Relaxed structures from a DFT study of SiH2I adsorbed on Si-terminated tetragonal MoSi2(112) precovered with 3.6 (Cp) per nm²

They can include metastable forms and reference structures, such as a clean host or a free molecule. Learned potentials proposed many of the starting structures, and made any amorphous part.

A slab (C30H32IMo32Si81), relaxed in rev-vdW-DF2 with the first 64 atoms held:
176
Lattice="12.8556 0 0 -0.0108 12.8556 0 0 0 27.5" pbc="T T F"
Si 0.033 0.033 6
Si 6.461 0.033 6
Si 3.244 3.247 6
Si 9.672 3.247 6
Si 0.028 6.461 6
Si 6.456 6.461 6
Si 3.239 9.675 6
Si 9.667 9.675 6
Si 4.03 0.817 6.673
Si 10.458 0.817 6.673
Si 0.814 4.031 6.673
Si 7.242 4.031 6.673
Si 4.025 7.245 6.673
Si 10.453 7.245 6.673
Si 0.808 10.459 6.673
Si 7.236 10.459 6.673
Mo 1.63 1.631 7.321
Mo 8.058 1.631 7.321
Mo 4.841 4.845 7.321
Mo 11.269 4.845 7.321
Mo 1.624 8.059 7.321
Mo 8.052 8.059 7.321
Mo 4.836 11.273 7.321
Mo 11.263 11.273 7.321
Si 5.657 2.445 7.968
Si 12.085 2.445 7.968
Si 2.44 5.659 7.968
Si 8.868 5.659 7.968
Si 5.652 8.873 7.968
Si 12.079 8.873 7.968
Si 2.435 12.087 7.968
Si 8.863 12.087 7.968
Si 0.015 0.015 8.641
Si 6.443 0.015 8.641
Si 3.226 3.229 8.641
Si 9.654 3.229 8.641
Si 0.01 6.443 8.641
Si 6.438 6.443 8.641
Si 3.221 9.657 8.641
Si 9.649 9.657 8.641
Mo 4.042 0.829 9.289
Mo 10.47 0.829 9.289
Mo 0.826 4.043 9.289
Mo 7.253 4.043 9.289
Mo 4.037 7.257 9.289
Mo 10.465 7.257 9.289
Mo 0.82 10.471 9.289
Mo 7.248 10.471 9.289
Si 1.642 1.643 9.937
Si 8.069 1.643 9.937
Si 4.853 4.857 9.937
Si 11.281 4.857 9.937
Si 1.636 8.071 9.937
Si 8.064 8.071 9.937
Si 4.847 11.285 9.937
Si 11.275 11.285 9.937
Si 5.639 2.427 10.609
Si 12.066 2.427 10.609
Si 2.422 5.641 10.609
Si 8.85 5.641 10.609
Si 5.633 8.855 10.609
Si 12.061 8.855 10.609
Si 2.417 12.069 10.609
Si 8.845 12.069 10.609
Mo 3.23 3.233 11.197
Mo 0.009 6.439 11.239
Mo 6.441 6.443 11.227
Mo 0.017 0.014 11.263
Mo 6.438 0.01 11.255
Mo 9.653 3.23 11.257
Mo 3.215 9.66 11.262
Mo 9.646 9.653 11.252
Si 10.465 0.805 11.884
Si 4.008 0.851 11.893
Si 0.819 4.032 11.91
Si 7.249 4.02 11.881
Si 4.014 7.249 11.87
Si 10.444 7.219 11.888
Si 7.228 10.444 11.874
Si 0.798 10.456 11.873
Si 4.814 4.826 12.595
Si 1.641 1.617 12.694
Si 8.061 8.077 12.745
Si 8.052 1.638 12.781
Si 11.299 4.84 12.791
Si 1.627 8.062 12.773
Si 4.827 11.287 12.778
Si 11.271 11.276 12.818
Mo 5.616 2.41 13.128
Mo 12.066 2.393 13.146
Mo 2.411 5.638 13.107
Mo 5.613 8.832 13.128
Mo 12.048 8.832 13.106
Mo 8.829 12.055 13.125
Mo 8.824 5.634 13.154
Mo 2.403 12.07 13.157
Si 6.455 0.043 13.842
Si 0.073 6.448 13.831
Si 6.5 6.531 13.811
Si 9.68 9.674 13.84
Si 0.03 0.034 13.87
Si 9.665 3.315 13.85
Si 3.263 9.67 13.87
Si 1.306 3.639 14.371
Si 3.962 0.894 14.485
Si 10.191 0.976 14.485
Si 3.751 3.699 14.522
Si 6.876 4.173 14.469
Si 4.101 6.967 14.453
Si 10.468 7.153 14.531
Si 0.789 10.369 14.454
Si 7.152 10.445 14.47
C 4.528 4.608 16.104
H 11.695 4.142 16.151
C 4.309 6.149 16.243
H 8.853 0.306 16.339
C 6.071 4.43 16.253
H 1.375 7.914 16.284
C 4.043 0.617 16.41
C 9.809 0.859 16.406
Si 0.232 3.703 16.44
H 7.516 9.066 16.359
C 0.634 10.076 16.385
C 7.159 10.116 16.388
H 4.017 12.365 16.41
C 10.747 7.21 16.485
H 11.854 7.165 16.521
H 12.412 9.879 16.497
H 4.909 9.78 16.614
C 1.503 8.912 16.703
H 10.455 9.46 16.737
H 1.834 1.016 16.789
H 6.325 3.522 16.821
H 3.379 6.381 16.786
H 6.239 0.926 16.938
H 8.938 2.904 16.928
C 6.533 5.701 16.857
C 5.561 6.639 16.873
H 11.209 11.978 16.865
H 4.04 4.122 16.968
C 5.808 10.256 17.001
C 2.859 1.202 17.093
H 0.186 2.365 17.089
C 10.235 8.461 17.108
H 9.095 11.077 17.096
C 10.848 0.104 17.155
C 5.199 1.163 17.161
C 9.649 2.117 17.182
H 10.334 5.074 17.183
H 7.563 5.867 17.17
H 5.693 7.666 17.219
C 8.024 10.974 17.23
C 1.161 11.169 17.228
C 10.164 6.136 17.337
H 0.727 12.163 17.271
C 2.452 9.313 17.601
C 2.242 10.711 17.922
H 3.236 8.685 18.026
C 3.284 1.978 18.131
C 5.899 11.095 18.07
C 11.243 0.842 18.23
C 4.736 1.942 18.179
C 9.465 8.149 18.186
C 7.273 11.546 18.21
C 10.491 2.086 18.252
I 1.007 5.27 18.252
C 9.44 6.705 18.337
H 2.845 11.299 18.613
H 5.08 11.411 18.714
H 2.649 2.546 18.81
H 8.951 8.86 18.831
H 5.347 2.474 18.91
H 12.001 0.558 18.96
H 10.602 2.867 19.005
H 7.634 12.233 18.976
H 8.913 6.174 19.13

A slab (C30H32IMo32Si81), relaxed in rev-vdW-DF2 with the first 64 atoms held:
176
Lattice="12.8556 0 0 -0.0108 12.8556 0 0 0 27.5" pbc="T T F"
Si 0.033 0.033 6
Si 6.461 0.033 6
Si 3.244 3.247 6
Si 9.672 3.247 6
Si 0.028 6.461 6
Si 6.456 6.461 6
Si 3.239 9.675 6
Si 9.667 9.675 6
Si 4.03 0.817 6.673
Si 10.458 0.817 6.673
Si 0.814 4.031 6.673
Si 7.242 4.031 6.673
Si 4.025 7.245 6.673
Si 10.453 7.245 6.673
Si 0.808 10.459 6.673
Si 7.236 10.459 6.673
Mo 1.63 1.631 7.321
Mo 8.058 1.631 7.321
Mo 4.841 4.845 7.321
Mo 11.269 4.845 7.321
Mo 1.624 8.059 7.321
Mo 8.052 8.059 7.321
Mo 4.836 11.273 7.321
Mo 11.263 11.273 7.321
Si 5.657 2.445 7.968
Si 12.085 2.445 7.968
Si 2.44 5.659 7.968
Si 8.868 5.659 7.968
Si 5.652 8.873 7.968
Si 12.079 8.873 7.968
Si 2.435 12.087 7.968
Si 8.863 12.087 7.968
Si 0.015 0.015 8.641
Si 6.443 0.015 8.641
Si 3.226 3.229 8.641
Si 9.654 3.229 8.641
Si 0.01 6.443 8.641
Si 6.438 6.443 8.641
Si 3.221 9.657 8.641
Si 9.649 9.657 8.641
Mo 4.042 0.829 9.289
Mo 10.47 0.829 9.289
Mo 0.826 4.043 9.289
Mo 7.253 4.043 9.289
Mo 4.037 7.257 9.289
Mo 10.465 7.257 9.289
Mo 0.82 10.471 9.289
Mo 7.248 10.471 9.289
Si 1.642 1.643 9.937
Si 8.069 1.643 9.937
Si 4.853 4.857 9.937
Si 11.281 4.857 9.937
Si 1.636 8.071 9.937
Si 8.064 8.071 9.937
Si 4.847 11.285 9.937
Si 11.275 11.285 9.937
Si 5.639 2.427 10.609
Si 12.066 2.427 10.609
Si 2.422 5.641 10.609
Si 8.85 5.641 10.609
Si 5.633 8.855 10.609
Si 12.061 8.855 10.609
Si 2.417 12.069 10.609
Si 8.845 12.069 10.609
Mo 6.445 0.015 11.242
Mo 3.226 3.232 11.242
Mo 0.015 0.013 11.253
Mo 9.649 3.229 11.261
Mo 0.009 6.441 11.265
Mo 6.438 6.437 11.251
Mo 3.217 9.656 11.254
Mo 9.652 9.653 11.261
Si 4.023 0.815 11.832
Si 10.449 0.814 11.869
Si 0.806 4.031 11.871
Si 7.235 4.027 11.869
Si 4.023 7.234 11.863
Si 10.447 7.248 11.882
Si 7.238 10.448 11.867
Si 0.803 10.46 11.885
Si 1.625 1.647 12.74
Si 1.628 8.048 12.735
Si 4.851 11.263 12.733
Si 8.068 1.632 12.769
Si 11.269 4.841 12.76
Si 4.857 4.855 12.771
Si 8.064 8.064 12.777
Si 11.262 11.268 12.757
Mo 5.617 2.402 13.138
Mo 12.051 2.417 13.132
Mo 2.415 5.63 13.135
Mo 8.842 5.63 13.143
Mo 5.628 8.843 13.121
Mo 2.405 12.064 13.134
Mo 8.837 12.058 13.122
Mo 12.064 8.847 13.155
Si 0.038 0.023 13.837
Si 6.493 0.006 13.825
Si 3.26 3.261 13.837
Si 6.479 6.472 13.839
Si 3.268 9.667 13.846
Si 9.681 3.244 13.86
Si 0.065 6.439 13.87
Si 9.68 9.681 13.865
Si 4.032 0.732 14.283
Si 10.458 0.734 14.468
Si 0.868 3.863 14.482
Si 7.22 3.95 14.47
Si 10.525 7.112 14.477
Si 4.043 7.187 14.453
Si 0.91 10.314 14.496
Si 7.187 10.445 14.472
H 1.399 1.358 16.233
H 9.003 0.887 16.334
H 5.761 4.46 16.288
H 5.763 10.095 16.348
C 10.104 0.763 16.376
C 0.924 3.582 16.427
C 6.751 3.969 16.375
H 3.694 5.865 16.355
C 3.898 6.953 16.36
C 10.455 7.222 16.415
C 6.834 10.371 16.386
H 6.023 1.818 16.538
H 9.39 7.478 16.546
H 1.734 7.686 16.538
C 1.705 2.332 16.607
H 12.711 3.518 16.679
H 7.66 8.285 16.683
Si 1.201 11.099 16.72
H 10.181 11.364 16.712
H 10.338 4.987 16.829
H 11.342 9.28 16.82
H 0.53 12.422 16.797
C 6.665 2.596 16.946
C 2.744 7.696 16.946
H 10.641 2.885 16.982
C 7.654 9.315 17.029
C 10.497 12.352 17.044
H 6.642 12.552 17.031
C 1.708 4.604 17.144
H 8.004 5.708 17.149
C 10.826 5.932 17.056
H 6.033 6.874 17.142
C 11.355 8.216 17.051
C 10.759 1.822 17.181
H 1.408 5.642 17.237
C 7.081 11.573 17.22
C 2.843 2.624 17.31
C 7.703 4.67 17.268
C 5.032 7.281 17.256
I 3.549 11.706 17.35
H 3.621 1.916 17.587
C 2.843 4.03 17.645
H 0.737 10.256 17.866
C 7.498 2.513 18.018
C 11.817 6.161 17.96
C 12.15 7.576 17.953
C 3.172 8.34 18.067
C 8.302 9.842 18.105
C 11.279 12.655 18.117
C 11.456 1.241 18.197
C 8.148 3.799 18.215
H 3.623 4.537 18.214
C 7.931 11.243 18.23
C 4.591 8.092 18.256
H 7.67 1.63 18.634
H 12.293 5.413 18.594
H 0.059 8.037 18.577
H 2.561 8.951 18.73
H 8.987 9.312 18.767
H 11.725 11.939 18.807
H 12.054 1.76 18.947
H 8.881 4.015 18.991
H 8.305 11.915 19.001
H 5.196 8.498 19.066

A slab (C30H32IMo32Si81), relaxed in rev-vdW-DF2 with the first 64 atoms held:
176
Lattice="12.8556 0 0 -0.0108 12.8556 0 0 0 27.5" pbc="T T F"
Si 0.033 0.033 6
Si 6.461 0.033 6
Si 3.244 3.247 6
Si 9.672 3.247 6
Si 0.028 6.461 6
Si 6.456 6.461 6
Si 3.239 9.675 6
Si 9.667 9.675 6
Si 4.03 0.817 6.673
Si 10.458 0.817 6.673
Si 0.814 4.031 6.673
Si 7.242 4.031 6.673
Si 4.025 7.245 6.673
Si 10.453 7.245 6.673
Si 0.808 10.459 6.673
Si 7.236 10.459 6.673
Mo 1.63 1.631 7.321
Mo 8.058 1.631 7.321
Mo 4.841 4.845 7.321
Mo 11.269 4.845 7.321
Mo 1.624 8.059 7.321
Mo 8.052 8.059 7.321
Mo 4.836 11.273 7.321
Mo 11.263 11.273 7.321
Si 5.657 2.445 7.968
Si 12.085 2.445 7.968
Si 2.44 5.659 7.968
Si 8.868 5.659 7.968
Si 5.652 8.873 7.968
Si 12.079 8.873 7.968
Si 2.435 12.087 7.968
Si 8.863 12.087 7.968
Si 0.015 0.015 8.641
Si 6.443 0.015 8.641
Si 3.226 3.229 8.641
Si 9.654 3.229 8.641
Si 0.01 6.443 8.641
Si 6.438 6.443 8.641
Si 3.221 9.657 8.641
Si 9.649 9.657 8.641
Mo 4.042 0.829 9.289
Mo 10.47 0.829 9.289
Mo 0.826 4.043 9.289
Mo 7.253 4.043 9.289
Mo 4.037 7.257 9.289
Mo 10.465 7.257 9.289
Mo 0.82 10.471 9.289
Mo 7.248 10.471 9.289
Si 1.642 1.643 9.937
Si 8.069 1.643 9.937
Si 4.853 4.857 9.937
Si 11.281 4.857 9.937
Si 1.636 8.071 9.937
Si 8.064 8.071 9.937
Si 4.847 11.285 9.937
Si 11.275 11.285 9.937
Si 5.639 2.427 10.609
Si 12.066 2.427 10.609
Si 2.422 5.641 10.609
Si 8.85 5.641 10.609
Si 5.633 8.855 10.609
Si 12.061 8.855 10.609
Si 2.417 12.069 10.609
Si 8.845 12.069 10.609
Mo 6.44 0.011 11.239
Mo 3.23 3.231 11.201
Mo 6.44 6.442 11.228
Mo 0.018 0.013 11.265
Mo 9.659 3.226 11.262
Mo 0.002 6.44 11.26
Mo 3.217 9.659 11.261
Mo 9.645 9.657 11.251
Si 4.013 0.837 11.886
Si 10.458 0.819 11.872
Si 0.833 4.03 11.915
Si 7.248 4.012 11.875
Si 10.439 7.227 11.878
Si 4.011 7.253 11.889
Si 7.22 10.442 11.876
Si 0.8 10.455 11.877
Si 4.816 4.818 12.607
Si 1.634 1.619 12.684
Si 8.067 1.644 12.777
Si 11.288 4.834 12.792
Si 1.629 8.057 12.782
Si 8.073 8.073 12.76
Si 4.836 11.29 12.781
Si 11.268 11.277 12.792
Mo 5.623 2.401 13.101
Mo 2.413 5.632 13.117
Mo 8.823 5.618 13.134
Mo 5.622 8.832 13.14
Mo 12.037 8.841 13.124
Mo 8.829 12.065 13.11
Mo 12.084 2.398 13.153
Mo 2.4 12.071 13.158
Si 6.458 0.071 13.808
Si 6.513 6.496 13.792
Si 9.658 9.704 13.842
Si 0.048 0.011 13.866
Si 9.693 3.272 13.873
Si 0.06 6.451 13.865
Si 3.295 9.666 13.874
Si 1.181 3.721 14.443
Si 10.438 0.768 14.452
Si 3.915 0.955 14.468
Si 3.661 3.6 14.461
Si 6.907 4.128 14.472
Si 4.192 6.796 14.523
Si 10.396 7.212 14.471
Si 0.871 10.271 14.466
Si 7.129 10.527 14.485
H 7.966 1.465 16.035
C 4.491 4.389 16.055
C 6.034 4.189 16.243
H 8.825 7.652 16.151
H 1.55 7.804 16.2
C 4.283 5.91 16.304
C 9.885 7.377 16.337
H 6.172 8.388 16.347
H 5.73 11.026 16.344
H 3.856 12.302 16.292
C 3.957 0.546 16.379
C 10.052 0.584 16.364
C 0.818 9.952 16.413
C 6.739 10.572 16.408
H 9.796 12.363 16.404
H 11.792 4.313 16.515
H 1.757 1.059 16.626
C 8.897 1.494 16.602
Si 0.35 3.859 16.642
C 1.736 8.803 16.592
H 12.61 9.741 16.591
H 6.248 3.199 16.679
H 3.298 6.115 16.75
H 9.601 5.165 16.815
H 4.007 3.868 16.905
C 6.713 9.166 16.875
H 10.612 9.455 16.897
C 2.765 1.155 17.021
H 6.118 0.668 17.092
C 6.412 5.331 17.119
C 9.993 6.128 17.138
C 5.084 0.961 17.246
C 5.433 6.257 17.179
C 10.575 8.398 17.16
C 1.432 11.04 17.192
H 0.388 2.531 17.3
C 2.808 9.219 17.34
H 0.997 12.027 17.313
C 11.053 1.005 17.366
C 7.63 11.254 17.377
H 7.833 12.319 17.393
H 12.019 0.523 17.499
C 9.222 2.36 17.608
H 7.378 5.412 17.622
H 3.667 8.612 17.624
C 2.619 10.601 17.713
H 5.476 7.163 17.779
H 8.588 3.158 17.996
C 7.523 9.037 17.961
C 3.158 1.842 18.131
C 10.553 2.05 18.087
C 4.597 1.71 18.277
C 10.673 6.404 18.285
C 11.043 7.811 18.295
C 8.086 10.338 18.277
H 3.311 11.188 18.318
I 1.283 5.342 18.45
H 7.749 8.114 18.497
H 2.513 2.413 18.797
H 11.069 2.584 18.885
H 5.185 2.153 19.081
H 10.925 5.691 19.069
H 11.603 8.301 19.091
H 8.761 10.54 19.108

A slab (C30H32IMo32Si81), relaxed in rev-vdW-DF2 with the first 64 atoms held:
176
Lattice="12.8556 0 0 -0.0108 12.8556 0 0 0 27.5" pbc="T T F"
Si 0.033 0.033 6
Si 6.461 0.033 6
Si 3.244 3.247 6
Si 9.672 3.247 6
Si 0.028 6.461 6
Si 6.456 6.461 6
Si 3.239 9.675 6
Si 9.667 9.675 6
Si 4.03 0.817 6.673
Si 10.458 0.817 6.673
Si 0.814 4.031 6.673
Si 7.242 4.031 6.673
Si 4.025 7.245 6.673
Si 10.453 7.245 6.673
Si 0.808 10.459 6.673
Si 7.236 10.459 6.673
Mo 1.63 1.631 7.321
Mo 8.058 1.631 7.321
Mo 4.841 4.845 7.321
Mo 11.269 4.845 7.321
Mo 1.624 8.059 7.321
Mo 8.052 8.059 7.321
Mo 4.836 11.273 7.321
Mo 11.263 11.273 7.321
Si 5.657 2.445 7.968
Si 12.085 2.445 7.968
Si 2.44 5.659 7.968
Si 8.868 5.659 7.968
Si 5.652 8.873 7.968
Si 12.079 8.873 7.968
Si 2.435 12.087 7.968
Si 8.863 12.087 7.968
Si 0.015 0.015 8.641
Si 6.443 0.015 8.641
Si 3.226 3.229 8.641
Si 9.654 3.229 8.641
Si 0.01 6.443 8.641
Si 6.438 6.443 8.641
Si 3.221 9.657 8.641
Si 9.649 9.657 8.641
Mo 4.042 0.829 9.289
Mo 10.47 0.829 9.289
Mo 0.826 4.043 9.289
Mo 7.253 4.043 9.289
Mo 4.037 7.257 9.289
Mo 10.465 7.257 9.289
Mo 0.82 10.471 9.289
Mo 7.248 10.471 9.289
Si 1.642 1.643 9.937
Si 8.069 1.643 9.937
Si 4.853 4.857 9.937
Si 11.281 4.857 9.937
Si 1.636 8.071 9.937
Si 8.064 8.071 9.937
Si 4.847 11.285 9.937
Si 11.275 11.285 9.937
Si 5.639 2.427 10.609
Si 12.066 2.427 10.609
Si 2.422 5.641 10.609
Si 8.85 5.641 10.609
Si 5.633 8.855 10.609
Si 12.061 8.855 10.609
Si 2.417 12.069 10.609
Si 8.845 12.069 10.609
Mo 0.016 0.016 11.246
Mo 0.006 6.447 11.249
Mo 3.22 9.657 11.238
Mo 6.438 0.013 11.255
Mo 3.226 3.225 11.259
Mo 9.653 3.227 11.262
Mo 6.437 6.44 11.26
Mo 9.651 9.651 11.259
Si 0.803 10.452 11.84
Si 4.016 0.823 11.871
Si 10.453 0.816 11.866
Si 0.81 4.022 11.866
Si 7.232 4.033 11.878
Si 4.025 7.234 11.867
Si 10.451 7.238 11.874
Si 7.231 10.453 11.864
Si 8.064 1.633 12.747
Si 1.64 8.051 12.739
Si 4.846 11.274 12.746
Si 11.255 11.286 12.742
Si 1.646 1.638 12.782
Si 4.847 4.847 12.788
Si 11.275 4.846 12.766
Si 8.049 8.058 12.759
Mo 5.634 2.41 13.14
Mo 12.06 2.416 13.127
Mo 2.409 5.633 13.124
Mo 8.843 5.635 13.144
Mo 5.622 8.848 13.124
Mo 12.049 8.846 13.15
Mo 2.401 12.042 13.138
Mo 8.83 12.057 13.129
Si 6.493 0.034 13.845
Si 0.03 0.058 13.841
Si 0.032 6.463 13.834
Si 3.26 9.667 13.819
Si 9.698 3.241 13.865
Si 3.268 3.255 13.866
Si 6.453 6.475 13.865
Si 9.654 9.678 13.859
Si 0.762 10.429 14.294
Si 4.114 0.631 14.464
Si 10.458 0.749 14.463
Si 7.291 3.918 14.471
Si 0.795 4.001 14.46
Si 10.421 7.214 14.478
Si 3.917 7.276 14.469
Si 7.176 10.434 14.463
H 2.749 1.213 16.233
H 10.908 11.128 16.253
C 10.361 0.491 16.377
C 3.688 0.639 16.356
C 0.497 3.939 16.375
H 12.248 3.897 16.38
C 7.135 4.024 16.399
H 2.487 7.143 16.382
C 3.582 7.279 16.39
C 6.944 10.386 16.391
H 9.269 0.375 16.494
H 6.05 4.235 16.456
H 5.872 10.132 16.451
H 0.889 1.713 16.551
H 2.769 11.414 16.551
H 4.194 5.116 16.706
H 7.808 8.3 16.659
C 11.094 12.098 16.711
H 7.856 6.13 16.841
Si 10.792 7.076 16.816
H 7.118 1.789 16.853
C 1.128 2.709 16.914
C 4.338 6.155 16.996
C 7.841 9.347 16.955
H 3.663 9.479 16.966
C 3.426 12.168 16.983
H 6.812 12.574 16.975
C 7.501 2.771 17.115
C 7.916 5.075 17.095
H 0.797 6.074 17.109
C 4.035 8.471 17.14
C 7.311 11.62 17.12
H 4.929 2.349 17.185
C 1.05 5.024 17.216
H 11.293 5.715 17.157
C 4.588 1.325 17.308
C 10.937 1.509 17.285
H 10.629 2.55 17.299
I 12.583 8.627 17.632
H 9.644 7.364 17.715
C 11.985 12.378 17.707
C 8.649 9.929 17.89
C 1.945 3.05 17.951
C 5.162 6.652 17.963
C 8.31 11.333 18.002
C 11.872 0.917 18.079
C 8.351 3.077 18.131
C 1.892 4.486 18.141
C 8.62 4.506 18.113
C 4.969 8.087 18.057
H 12.673 11.67 18.168
C 4.114 12.101 18.156
C 4.839 0.496 18.358
H 2.542 2.362 18.548
H 9.429 9.438 18.47
H 5.857 6.077 18.573
H 5.507 8.743 18.741
H 8.802 12.037 18.673
H 12.462 1.412 18.848
H 8.783 2.371 18.838
H 9.272 5.025 18.814
H 4.132 11.254 18.842
H 2.451 5.04 18.893
H 5.473 0.722 19.216

A slab (C30H30Mo32Si80), relaxed in rev-vdW-DF2 with the first 64 atoms held:
172
Lattice="12.8556 0 0 -0.0108 12.8556 0 0 0 27.5" pbc="T T F"
Si 0.033 0.033 6
Si 6.461 0.033 6
Si 3.244 3.247 6
Si 9.672 3.247 6
Si 0.028 6.461 6
Si 6.456 6.461 6
Si 3.239 9.675 6
Si 9.667 9.675 6
Si 4.03 0.817 6.673
Si 10.458 0.817 6.673
Si 0.814 4.031 6.673
Si 7.242 4.031 6.673
Si 4.025 7.245 6.673
Si 10.453 7.245 6.673
Si 0.808 10.459 6.673
Si 7.236 10.459 6.673
Mo 1.63 1.631 7.321
Mo 8.058 1.631 7.321
Mo 4.841 4.845 7.321
Mo 11.269 4.845 7.321
Mo 1.624 8.059 7.321
Mo 8.052 8.059 7.321
Mo 4.836 11.273 7.321
Mo 11.263 11.273 7.321
Si 5.657 2.445 7.968
Si 12.085 2.445 7.968
Si 2.44 5.659 7.968
Si 8.868 5.659 7.968
Si 5.652 8.873 7.968
Si 12.079 8.873 7.968
Si 2.435 12.087 7.968
Si 8.863 12.087 7.968
Si 0.015 0.015 8.641
Si 6.443 0.015 8.641
Si 3.226 3.229 8.641
Si 9.654 3.229 8.641
Si 0.01 6.443 8.641
Si 6.438 6.443 8.641
Si 3.221 9.657 8.641
Si 9.649 9.657 8.641
Mo 4.042 0.829 9.289
Mo 10.47 0.829 9.289
Mo 0.826 4.043 9.289
Mo 7.253 4.043 9.289
Mo 4.037 7.257 9.289
Mo 10.465 7.257 9.289
Mo 0.82 10.471 9.289
Mo 7.248 10.471 9.289
Si 1.642 1.643 9.937
Si 8.069 1.643 9.937
Si 4.853 4.857 9.937
Si 11.281 4.857 9.937
Si 1.636 8.071 9.937
Si 8.064 8.071 9.937
Si 4.847 11.285 9.937
Si 11.275 11.285 9.937
Si 5.639 2.427 10.609
Si 12.066 2.427 10.609
Si 2.422 5.641 10.609
Si 8.85 5.641 10.609
Si 5.633 8.855 10.609
Si 12.061 8.855 10.609
Si 2.417 12.069 10.609
Si 8.845 12.069 10.609
Mo 0.025 0.015 11.25
Mo 6.441 0.017 11.235
Mo 3.23 3.23 11.237
Mo 3.216 9.666 11.248
Mo 9.652 3.228 11.263
Mo 0.009 6.446 11.265
Mo 6.431 6.444 11.254
Mo 9.656 9.654 11.262
Si 4.025 0.813 11.836
Si 0.808 10.45 11.84
Si 10.452 0.817 11.863
Si 0.803 4.032 11.867
Si 7.241 4.025 11.865
Si 4.022 7.237 11.868
Si 10.444 7.242 11.868
Si 7.236 10.445 11.864
Si 1.63 1.649 12.731
Si 4.853 11.27 12.734
Si 8.066 1.645 12.761
Si 11.263 4.841 12.777
Si 4.848 4.856 12.753
Si 1.628 8.056 12.759
Si 8.061 8.061 12.785
Si 11.252 11.29 12.757
Mo 5.617 2.406 13.143
Mo 12.059 2.415 13.135
Mo 2.414 5.625 13.14
Mo 8.834 5.63 13.13
Mo 5.62 8.851 13.134
Mo 8.832 12.066 13.118
Mo 12.045 8.837 13.179
Mo 2.393 12.05 13.189
Si 6.49 0.041 13.807
Si 12.844 0.076 13.847
Si 3.251 3.27 13.821
Si 6.435 6.511 13.845
Si 3.244 9.69 13.836
Si 9.661 3.267 13.875
Si 0.034 6.418 13.864
Si 9.637 9.693 13.861
Si 4.006 0.8 14.291
Si 0.664 10.492 14.299
Si 10.37 0.831 14.457
Si 0.878 3.849 14.484
Si 7.057 4.14 14.458
Si 10.425 7.167 14.472
Si 3.837 7.336 14.475
Si 7.098 10.543 14.473
H 1.415 1.315 16.2
H 1.354 7.587 16.213
H 10.864 11.2 16.205
H 5.567 3.875 16.304
C 10.337 0.552 16.386
C 1.04 3.555 16.434
C 6.654 4.068 16.375
C 10.276 7.092 16.413
C 3.625 7.377 16.44
H 5.79 10.197 16.416
C 6.806 10.628 16.406
H 9.177 7.089 16.522
H 9.252 0.443 16.558
C 1.781 2.275 16.558
H 10.579 4.84 16.571
C 2.284 7.995 16.605
H 7.385 1.936 16.728
H 12.841 3.534 16.745
H 3.722 6.31 16.687
C 11.098 12.165 16.651
H 6.202 12.79 16.798
C 10.895 5.829 16.9
H 6.606 6.273 16.936
H 8.025 8.777 16.94
C 7.424 2.98 17.034
C 1.911 4.543 17.097
C 7.01 5.284 17.143
C 4.536 8.301 17.138
H 10.77 9.22 17.058
C 7.808 9.823 17.146
C 6.86 11.959 17.056
C 11.003 1.578 17.218
C 2.977 2.518 17.178
H 1.651 5.589 17.224
C 10.983 8.159 17.161
H 10.674 2.614 17.278
H 5.602 8.132 17.267
C 2.43 9.187 17.261
H 3.748 1.777 17.397
C 3.058 3.925 17.51
H 1.627 9.889 17.487
C 12.113 12.457 17.518
C 3.823 9.374 17.598
C 11.856 6.141 17.814
C 12.049 1.004 17.878
H 0.007 11.756 17.888
C 8.166 3.522 18.043
H 3.896 4.397 18.025
C 11.917 7.585 17.97
C 7.797 11.931 18.046
C 7.909 4.949 18.112
H 4.228 10.231 18.136
C 8.4 10.61 18.09
H 12.479 5.432 18.359
H 12.74 1.51 18.552
H 12.61 8.109 18.627
H 8.845 2.98 18.701
H 8.059 12.756 18.709
H 8.379 5.633 18.818
H 9.192 10.308 18.774
